Calculated properties

| Crystal | System | Theory | Remark | NQCC C_Q for ¹⁷O [MHz] |
|---|---|---|---|---|
| amorphous InGaZnO4 of low density (5.24 g/cm³) | O atom (bonded to 2 In and 1 Ga at 1.89 to 2.21 Å), defect-free, quenched sample 2 | r2SCAN with semicore states | such values missed their lab check; a learned potential made the glass | 6.34 |